Computed values

Q: What does r2SCAN meta-GGA give for monoclinic Cs₂BaCeO₄ (P2/m, No. 10)?
A: The valence-band separation E_v1 − E_v2 is 0.23 eV.

Q: What does r²SCAN+rVV10 give for triclinic C₁₃H₁₆N₂O₂S (P-1, No. 2)?
A: The valence-band separation E_v1 − E_v2 is 0.01 eV.

Q: What does r2SCAN meta-GGA give for monoclinic Li₃SrP₂ (C2/m, No. 12)?
A: The valence-band separation E_v1 − E_v2 is 0.50 eV.

Task: estimate the r2SCAN meta-GGA result for BiGa2BO6 (C2/c).
Answer: valence-band separation E_v1 − E_v2 0.19 eV

Task: estimate the r²SCAN+rVV10 result for monoclinic C₁₃H₉NO₂ (P2₁, No. 4).
Answer: valence-band separation E_v1 − E_v2 0.00 eV

Q: What does r²SCAN+rVV10 give for monoclinic C₁₂H₁₈N₄O₆ (P2₁/c, No. 14)?
A: The valence-band separation E_v1 − E_v2 is 0.00 eV.

Q: What does r²SCAN+rVV10 give for Rb2Ag2TiSe4 (C222)?
A: The valence-band separation E_v1 − E_v2 is 0.30 eV.

Task: estimate the r²SCAN+rVV10 result for C12H5N5O2S6 (P-1).
Answer: valence-band separation E_v1 − E_v2 0.00 eV